Computed values

| Crystal | Space group | Method | Result |
|---|---|---|---|
| Rb2UO2Cl4·2H2O | P-1 | r2SCAN | one-dimensional rms displacement of Rb atoms at 0 K 0.059 Å; one-dimensional rms displacement of U atoms at 0 K 0.039 Å; one-dimensional rms displacement of O atoms at 0 K 0.083 Å; one-dimensional rms displacement of H atoms at 0 K 0.177 Å; one-dimensional rms displacement of Cl atoms at 0 K 0.072 Å |
| CoRu7 | P-6m2, no. 187 | r2SCAN | one-dimensional rms displacement of Co atoms at 0 K 0.038 Å; one-dimensional rms displacement of Ru atoms at 0 K 0.030 Å |